Computed values

Within ωB97X-D3(BJ), gaseous VCp(OH)⁻ (quintet, anion of: (cyclopentadienyl)(hydroxo)vanadium) (remark: the ion is at best metastable) is found to have a zero-point energy EZP of 2.610 eV. Within ωB97X-D3(BJ), gaseous NiF(iPr-amd)⁻ (doublet, anion of: (N,N'-diisopropylacetamidinato)fluoronickel) is found to have a zero-point energy EZP of 6.658 eV. Within ωB97X-D3(BJ), gaseous CoCp(CO)(N2)⁻ (doublet, in loosely held pieces, anion of: carbonyl(cyclopentadienyl)(dinitrogen)cobalt) is found to have a zero-point energy EZP of 2.624 eV. gaseous Mn(OH)(Me-amd)⁺ (quintet, cation of: (N,N'-dimethylacetamidinato)(hydroxo)manganese) was studied in ωB97X-D3(BJ), where its zero-point energy EZP equals 3.943 eV.